An Ir dopant on a W site (8-fold site) in W₂As₃ in No. 12 (1 in 12) was studied in DFT (PBEsol), where its average DOS within approximately ±0.4 eV of the Fermi level equals 0.403 states/eV per atom.